| Compound | Symmetry | Case | Functional | Remark | Result |
|---|---|---|---|---|---|
| SeTeTi | - | two-dimensional crystal | PBE | - | D(E) averaged from about 0.2 eV below to about 0.2 eV above EF 0.421 states/eV per atom |
| Co4Fe2InPb | R-3m | - | LDA | doubtful | D(E) averaged from about 0.2 eV below to about 0.2 eV above EF 0.339 states/eV per atom; spin polarization near EF 13.04 % |
| H5Ti4 | P-42m | - | PBE | - | D(E) averaged from about 0.2 eV below to about 0.2 eV above EF 0.580 states/eV per atom |
| Fe3Co2 | I4/mmm | - | revPBE | - | D(E) averaged from about 0.2 eV below to about 0.2 eV above EF 0.641 states/eV per atom; spin polarization near EF -54.02 %; largest atomic spin magnetic moment 2.770 Bohr magnetons |
| Co3Fe | Cmmm | +2.4% biaxial strain in the (001) plane, other dimensions held | revTPSS | - | D(E) averaged from about 0.2 eV below to about 0.2 eV above EF 0.895 states/eV per atom; average Fermi velocity 3.289 10⁵ m/s; spin polarization near EF -66.85 %; largest atomic spin magnetic moment 2.580 Bohr magnetons |
| Ni3Pt3Sn2 | P-4m2 | on the lattice of Pt3Ni3Pb2 | PBEsol | doubtful | D(E) averaged from about 0.2 eV below to about 0.2 eV above EF 0.417 states/eV per atom |
| CoGe4Ni | R-3m | on the lattice of RuNiGe4 | WC | - | D(E) averaged from about 0.2 eV below to about 0.2 eV above EF 0.406 states/eV per atom |
| Al3Ni5Zn2 | P4/mmm | -1% biaxial strain in the (100) plane | rev-vdW-DF2 | - | D(E) averaged from about 0.2 eV below to about 0.2 eV above EF 0.506 states/eV per atom |
| GaSb | P6_3/mmc | - | PBE | - | D(E) averaged from about 0.2 eV below to about 0.2 eV above EF 0.609 states/eV per atom; average Fermi velocity 9.045 10⁵ m/s |
| ordered In0.5Ga0.5As | R-3m | - | LDA | - | D(E) averaged from about 0.2 eV below to about 0.2 eV above EF 0.554 states/eV per atom; average Fermi velocity 8.009 10⁵ m/s |
| C4HfNb2Ti | C2/m | - | PBE | - | D(E) averaged from about 0.2 eV below to about 0.2 eV above EF 0.317 states/eV per atom |
| Al2LiRh | Fm-3m | +2% biaxial strain in the (001) plane | PBEsol | - | D(E) averaged from about 0.2 eV below to about 0.2 eV above EF 0.371 states/eV per atom; average Fermi velocity 8.051 10⁵ m/s; energy relative to the unstrained structure 4.175 meV atom⁻¹; mean in-plane stress σ∥ (positive = tensile) 2.711 GPa |
| Fe3NiPdPt | P3m1 | - | r2SCAN | - | D(E) averaged from about 0.2 eV below to about 0.2 eV above EF 0.606 states/eV per atom; spin polarization near EF -59.83 %; largest atomic spin magnetic moment 3.079 Bohr magnetons |
| Ge3MoSi3W2 | I4mm | +1% biaxial strain in the (001) plane | r2SCAN | doubtful: the average over energy may be far from the value at the Fermi level itself, and can even change the other way | D(E) averaged from about 0.2 eV below to about 0.2 eV above EF 0.115 states/eV per atom |
| O6RuSr2Ti | P4/mmm | +3% biaxial strain in the (001) plane | PBE | - | D(E) averaged from about 0.2 eV below to about 0.2 eV above EF 0.341 states/eV per atom; energy relative to the unstrained structure 21.81 meV atom⁻¹; mean in-plane stress σ∥ (positive = tensile) 9.026 GPa |
| SnSiTe | P4/nmm | +2.4% biaxial strain in the (001) plane | PBEsol | - | D(E) averaged from about 0.2 eV below to about 0.2 eV above EF 0.429 states/eV per atom |
| Nb2SiC | P4/mmm | - | PBEsol | - | D(E) averaged from about 0.2 eV below to about 0.2 eV above EF 0.526 states/eV per atom; average Fermi velocity 5.659 10⁵ m/s |
| Fe2PtNi | I4/mmm | - | LDA | - | D(E) averaged from about 0.2 eV below to about 0.2 eV above EF 0.649 states/eV per atom; average Fermi velocity 4.152 10⁵ m/s; spin polarization near EF -32.74 %; largest atomic spin magnetic moment 2.676 Bohr magnetons |
| BiO6SbTi2 | Cm | - | vdW-DF | - | D(E) averaged from about 0.2 eV below to about 0.2 eV above EF 0.365 states/eV per atom; spin polarization near EF 55.29 %; largest atomic spin magnetic moment 0.668 Bohr magnetons |
| Fe3Co2Ni | P4/mmm | +2% uniaxial strain along [001] | LDA | doubtful: the average over energy may be far from the value at the Fermi level itself, and can even change the other way | D(E) averaged from about 0.2 eV below to about 0.2 eV above EF 1.192 states/eV per atom; spin polarization near EF -73.23 % |
| CoCuNb | Imma | -1.6% biaxial strain in the (001) plane | r2SCAN | - | D(E) averaged from about 0.2 eV below to about 0.2 eV above EF 0.931 states/eV per atom; spin polarization near EF 11.61 %; largest atomic spin magnetic moment 1.405 Bohr magnetons |
| C5Nb4W | R-3m | on the lattice of Zr4WC5 | LAK | - | D(E) averaged from about 0.2 eV below to about 0.2 eV above EF 0.484 states/eV per atom |
| NbPtS4 | C2/m | at 1.5 GPa | MS2 | - | D(E) averaged from about 0.2 eV below to about 0.2 eV above EF 0.615 states/eV per atom |
| Ta | Im-3m | +2.4% uniaxial strain along [110] | r2SCAN | - | D(E) averaged from about 0.2 eV below to about 0.2 eV above EF 1.287 states/eV per atom; average Fermi velocity 5.999 10⁵ m/s; energy relative to the unstrained structure 6.654 meV atom⁻¹; uniaxial tensile stress (negative in compression) 4.934 GPa |